DFT-r2SCAN run on Ba4SrO4 (barium strontium oxide) (#166), (10-17) slab finished: work function = 2.5 eV
r2SCAN, for the best-conducting or the mean polarisation run on Ta2S (tantalum sulfide) (#129) (remark: above a zero of ε1 at 2.54 eV that is too damped to count) finished: energy of the lowest plasmon for the best-conducting or the mean polarisation = 22.55 eV